First-principles data

When Cs2Ag2HfSe2S2 (space group C2) is calculated with LDA (remark: doubtful: it includes the strain energy of another functional's geometry), the enthalpy of mixing ΔH_mix from the C222 end members Cs2Ag2HfSe4 and Cs2Ag2HfS4 is 2.130 meV per atom.